Computed values

GGA-PBEsol run on BaMgF4 (space group Cmcm), +1% uniaxial strain along [010] (remark: doubtful: two programs disagree under PBEsol) finished: hole effective mass m_h* harmonically averaged over directions = 4.865 m_0
r2SCAN meta-GGA run on tetragonal MnFe₂PtNi₂ (space group P4mm, tetragonal), (001) plane strained biaxially by +2%, remaining dimensions unchanged (remark: doubtful) finished: magnetic moment = 0.00 μB/atom
r2SCAN meta-GGA run on monoclinic Cu₄ZnHgSn₂Se₆Te₂ (space group Cm, monoclinic), uniaxial strain ∥ [010]: -1.5% finished: atomic volume = 25.1 Å^3/atom
HSE06 hybrid DFT run on monoclinic Cu₃AgZn₂Si₂Te₈ (space group C2, monoclinic) finished: optical absorption threshold at 10 per micron = 1.867 eV, R at 589 nm = 31.94 %, refractive index n (λ = 589 nm) = 3.429, optical extinction coefficient at a wavelength of 589 nm = 0.734, refractive index n (λ = 193 nm) = 2.002, optical extinction coefficient at a wavelength of 193 nm = 2.265
SevenNet-l3i5 (machine-learned potential) run on trigonal In₆AsN₅ (space group P31m, trigonal) finished: Hill shear modulus = 36.61 GPa, isotropic Young's modulus in the Voigt–Reuss–Hill (VRH) scheme = 98.12 GPa, elastic tensor component C11 = 153.8 GPa, elastic tensor component C12 = 82.01 GPa, elastic tensor component C13 = 70.59 GPa, elastic tensor component C33 = 166.5 GPa
HSEsol run on hexagonal TaCoPd₆ (space group P6̄m2, hexagonal), in the unit cell of TaNbPd₆ finished: largest local magnetic moment (spin contribution) = 2.460 μ_B
DFT-LDA run on hexagonal Mg₃Y₃RhCuZn (space group P6̄2m, hexagonal) (remark: doubtful: it includes the strain energy of another functional's geometry) finished: formation energy per atom = -0.37 eV/atom
TASK run on Zn2LaSi2 (space group P4/mmm) finished: average DOS within approximately ±0.2 eV of the Fermi level = 0.258 states/eV per atom
SevenNet-l3i5 (machine-learned potential) run on monoclinic CoRu₅Sn₆ (space group C2/m, monoclinic) finished: formation energy per atom = -0.11 eV/atom
GGA-PBEsol run on monoclinic Pt₂NiCu₃ (space group C2/m, monoclinic) finished: average DOS within approximately ±0.2 eV of the Fermi level = 0.603 states/eV per atom, Hill shear modulus = 81.01 GPa, isotropic Young's modulus in the Voigt–Reuss–Hill (VRH) scheme = 216.4 GPa, Poisson's ratio (Hill) = 0.336, polycrystalline longitudinal sound velocity = 4.818 km s⁻¹, transverse sound velocity v_t of the polycrystalline aggregate = 2.396 km s⁻¹
HSE06 hybrid DFT run on InAsS3Se (space group P1) finished: calculated E_g^dir = 3.164 eV, Hill shear modulus = 10.26 GPa, isotropic Young's modulus in the Voigt–Reuss–Hill (VRH) scheme = 25.44 GPa, Poisson's ratio (Hill) = 0.240, polycrystalline longitudinal sound velocity = 2.871 km s⁻¹, transverse sound velocity v_t of the polycrystalline aggregate = 1.680 km s⁻¹
r2SCAN meta-GGA run on WReS₄, atomically thin sheet finished: mean nearest-neighbor separation = 2.388 Å, distance between the outermost atomic planes = 3.147 Å, unit-cell edge length b = 5.521 Å, W-site bond length averaged over the 6 nearest neighbours = 2.413 Å
revTPSS run on Rb2GeSe2O8 (space group R-3m) finished: atomic volume = 15.7 Å^3/atom
GGA-PBEsol run on Co2In2Cu (space group R3m), on the lattice of Co2Ag2Cu finished: magnetic moment = 0.46 μB/atom
PET-MAD-S 1.6 (machine-learned potential) run on orthorhombic WMoRu₅Ag (space group Amm2, orthorhombic) finished: atomic volume = 14.3 Å^3/atom
r2SCAN meta-GGA run on tetragonal Ti₂MnPt₂CuIn₂ (space group P4̄m2, tetragonal) (remark: doubtful; without LO-TO splitting) finished: highest optical phonon frequency at Γ = 219 cm⁻¹
WC run on monoclinic Cu₂MnSiS₃Se (space group Cm, monoclinic), at 5 GPa finished: magnetic moment = 0.62 μB/atom
BEEF-vdW run on K4Ca4AsP3 (space group Amm2) (remark: doubtful: it includes the strain energy of another functional's geometry) finished: energy relative to the I4mm ordering = 0.040 meV/atom
GGA-PBEsol run on tetragonal Ni₃CdAl₂ (space group P4/mmm, tetragonal) finished: atomic volume = 12.6 Å^3/atom
r²SCAN+D3(BJ) run on tetragonal SrSnO3 (space group I4/mcm), -3.6% uniaxial strain along [110] finished: CBM effective mass = 0.31 m_0
DFT-LDA run on ThCr2Si2-type ScCo₂Si₂ finished: average DOS within approximately ±0.4 eV of the Fermi level = 0.561 states/eV per atom
GGA-PBEsol run on trigonal La₂N₃ (space group P3̄m1, trigonal) finished: atomic volume = 16.6 Å^3/atom
r2SCAN meta-GGA run on monoclinic Sc₄Pd₃Au (space group Pm, monoclinic) finished: Sc-site bond length averaged over the 7 nearest neighbours = 2.829 Å
GGA-PBEsol run on Rb2Pt3S4 (space group Fmmm), -3% biaxial strain in the (001) plane finished: lowest zone-center optical phonon frequency (negative if imaginary) = 58.85 cm⁻¹, relative permittivity ε_r (electronic contribution, averaged over directions) = 6.461, isotropically averaged refractive index n(λ → ∞) = 2.542
SevenNet-l3i5 (machine-learned potential) run on Y2Zn2Co (space group Immm), at 15 GPa (remark: doubtful: it relaxed to a cell whose proportions differ from the given one's by over 8%) finished: atomic volume = 17.2 Å^3/atom
HSE06 hybrid DFT run on Ag2SiS3 (space group Cc) finished: calculated E_g^dir = 2.593 eV
r2SCAN meta-GGA run on WMoRuCu (space group Pmm2), at 2.5 GPa finished: atomic volume = 14.1 Å^3/atom
GGA-PBEsol run on tetragonal TiCr₅In₂ (space group P4̄m2, tetragonal) finished: average DOS within approximately ±0.2 eV of the Fermi level = 0.781 states/eV per atom
GGA-PBEsol run on tetragonal LaBi₂ (space group P4/nmm, tetragonal) finished: ρ_calc = 9.693 g/cm³, mean nearest-neighbor separation = 3.274 Å, lattice parameter along the a axis = 4.651 Å, c lattice constant = 8.818 Å, closest interatomic contact involving bismuth = 3.266 Å
r2SCAN meta-GGA run on tetragonal FeNi₅ (space group P4/mmm, tetragonal), +2% (001) biaxial strain finished: magnetic moment = 1.06 μB/atom
HSE06 hybrid DFT run on hexagonal RbTe (space group P6̄2m, hexagonal), at 0.5 GPa finished: calculated energy gap = 1.21 eV
rVV10 run on triclinic C₆H₈N₁₀O₁₀ (space group P1̄, triclinic), at 1.5 GPa finished: calculated energy gap = 2.11 eV